Simulation summary

Within LDA, Rb2 S1 Sb2 Sc2 in I4/mmm (at the lattice parameters of Rb2Sc2Bi2S) is found to have a DOS within ~0.2 eV of EF of 0.286 states/eV per atom. Within r2SCAN, Ca2 Ga1 Pd6 in C2/m (+2% [100] uniaxial strain, lateral dimensions fixed) is found to have a DOS within ~0.2 eV of EF of 0.322 states/eV per atom, an E_strained − E_unstrained of 3.476 meV/atom and a longitudinal stress in uniaxial tension (+) or compression (−) of 3.003 GPa. Co2 Cu2 Ni3 in C2/m was studied in WC, where its DOS within ~0.2 eV of EF equals 1.030 states/eV per atom, its spin polarisation near the Fermi level equals -65.70 % and its largest atomic spin magnetic moment equals 1.627 μ_B. Within LDA (VWN), Fe1 In1 Mn6 O2 in Fm-3m is found to have a DOS within ~0.2 eV of EF of 0.623 states/eV per atom, a spin polarisation near the Fermi level of -11.95 % and a largest atomic spin magnetic moment of 2.975 μ_B. Within HSE06, Ni3 Sn4 in C2/m (-3.6% axial strain in the [100] direction) (remark: doubtful: the average over energy may be far from the value at the Fermi level itself, and can even change the other way) is found to have a DOS within ~0.2 eV of EF of 0.314 states/eV per atom. HfMoSi in P-62m was studied in WC, where its DOS within ~0.2 eV of EF equals 1.020 states/eV per atom. Within r2SCAN, Ga1 Nb2 in I4/mmm is found to have a DOS within ~0.2 eV of EF of 0.925 states/eV per atom, a ⟨vF⟩ of 2.768 10⁵ m/s, a G_Hill of 66.61 GPa, a VRH Young's modulus of 176.5 GPa, an elastic tensor component C11 of 242.2 GPa and an elastic tensor component C12 of 148.0 GPa. Within PBEsol, Ag1 Ca1 S2 in P4/mmm is found to have a DOS within ~0.2 eV of EF of 0.324 states/eV per atom and a ⟨vF⟩ of 6.652 10⁵ m/s. Within r2SCAN, ZnScPdNi in F-43m is found to have a DOS within ~0.2 eV of EF of 0.637 states/eV per atom and a ⟨vF⟩ of 5.268 10⁵ m/s. Cd3 Se1 Te2 in I4/mmm was studied in PBEsol, where its DOS within ~0.2 eV of EF equals 0.386 states/eV per atom. Within PBEsol, Mn2 Zr7 in C2/m (at the lattice parameters of Ti7Mn2) is found to have a DOS within ~0.2 eV of EF of 0.879 states/eV per atom. Ca1 Fe4 La1 Si4 in P4/mmm was studied in vdW-DF2, where its DOS within ~0.2 eV of EF equals 0.729 states/eV per atom.